Computed values

Task: estimate the DFT (LDA) result for niobium substituting for antimony (site 1 of 2) in Sb3 Sc4 Se1 in No. 65 (1 out of 12).
Answer: density of states within about 0.4 eV of the Fermi level 0.439 states/eV per atom

Q: What does MVS give for the Fe2 Ir3 Zn1(110) surface in No. 123 (7.6 Å thick)?
A: The density of states within about 0.2 eV of the Fermi level is 0.713 states/eV per atom, the spin polarisation near the Fermi level is -54.35 % and the largest spin moment on one atom is 3.286 μB.

Q: What does r2SCAN+SOC give for the (11-20) surface of BaSrPtZn in R3m (6.7 Å film) (remark: doubtful: it includes the strain energy of another functional's geometry)?
A: The surface energy is 0.62 J/m².

Q: What does DFT-r2SCAN give for Mg4 Sc1 Se5 in No. 139?
A: The lattice constant a is 3.858 Å, the lattice constant c is 27.63 Å, the density is 4.338 g/cm³, the mean distance to the nearest neighbour is 2.728 Å and the shortest distance between two atoms is 2.728 Å.

Task: estimate the r2SCAN+rVV10 result for zinc substituting for aluminum (13-fold site) in Al9 Mn3 Si1 in No. 194 (1 out of 18).
Answer: substitution energy 0.32 eV

Task: estimate the DFT-r2SCAN result for Fe7 Mn4 Rh1 Si4 in No. 215 (remark: doubtful: it includes the strain energy of another functional's geometry).
Answer: energy of formation -0.21 eV per atom

Task: estimate the r2SCAN+rVV10 result for a neutral indium vacancy (next to 3 As and 1 P) in As3 Ga4 In3 P4 in No. 160 (42-atom supercell, referenced to the pure elements).
Answer: defect formation energy 3.03 eV

Task: estimate the DFT-r2SCAN result for a neutral Mg-on-Si antisite (site 1 of 2) in Mg2Si in P-62m (54-atom cell, Mg-rich).
Answer: defect formation energy 1.89 eV